DFT results

formula; space group; system; method; remark; result
Hf3Ge3N8; C2; -; PBE; -; ΔHf -0.64 eV atom⁻¹
HfSnO3; R-3; +3% (0001) biaxial strain, out-of-plane dimension fixed; r2SCAN+rVV10; -; electron band mass 0.92 m_e
Li2MnN2; P-3m1; -0.75% uniaxial strain along [1-100]; r2SCAN; -; average Poisson strain 0.201 %
Li2GeMoO6; R-3; at p = 8 GPa; PBEsol; -; hole conductivity effective mass (directional harmonic mean) 1.794 m_e
Ge2ZrSnO6; R3m; at p = 9 GPa; PBEsol; -; "minimum optical phonon frequency ω_min at the Γ point (imaginary modes negative) -65.09 cm^-1; one-third of the trace of the high-frequency dielectric tensor 5.137; mean long-wavelength refractive index 2.266; birefringence n∥ − n⊥ relative to the optic axis -0.070"
Ni2MgO3; P-3m1; under biaxial strain of -3% in the (0001) plane; PBEsol; doubtful: the gap is so narrow that the bands may be inverted; hole conductivity effective mass (directional harmonic mean) 1.254 m_e
Sn2TaS5Se; P3m1; -; PET-OMAD-S (machine-learned potential); doubtful: it includes the strain energy of another functional's geometry; ΔHf -0.59 eV atom⁻¹
L12 AgAu3; Pm-3m; +1.5% biaxial strain in the (001) plane, other dimensions held; SevenNet-l3i5 (machine-learned potential); -; "ΔE vs. the undeformed cell 6.146 meV per atom; average in-plane stress (tensile positive) 3.483 GPa"
AlCuSSe; R3m; -; revPBE+D3(BJ); -; calculated band-gap energy 0.36 eV
TaIrS4; Pmn21; +1.6% biaxial strain in the (001) plane, other dimensions held; PBE+D3(BJ); -; "mean nearest-neighbour (NN) spacing 2.396 Å; shortest S nearest-neighbour distance 2.342 Å; longest center-to-vertex distance in the S coordination polyhedron 2.614 Å"
NbP (niobium phosphide); P-6m2; -; PBEsol; -; ΔHf -1.09 eV atom⁻¹
NaCl-type yttrium arsenide; -; at the lattice parameters of YP; PBEsol; -; K0 112 GPa